Calculated properties

At the DFT (r2SCAN) level, an O atom (bonded to 1 In, 1 Ga and 2 Zn; 2.61 Å from the defect) at an O vacancy holding one H (charge -1; as H on metal; the missing O was bonded to 3 In and 1 Zn; nearest metals In at 1.7 Å, Zn at 2.0 Å, In at 2.5 Å, In at 2.7 Å and In at 2.8 Å) in a-InGaZnO₄ (low density, 5.53 g/cc) (remark: not checked against measurements; a learned potential made the glass; it may ionize in a larger cell; metals trap two of the electrons, and in HSE06 such forms are almost never as stable as charge +1; without the cell's charged background, about 0.2 eV higher per unit of positive charge; with the core hole its sign may differ) shows an initial-state oxygen 1s core-electron binding energy minus its mean value in the film without defects of 0.09 eV and an O 1s binding energy shift without final-state effects, relative to the same atom in the absence of the defect of 0.16 eV.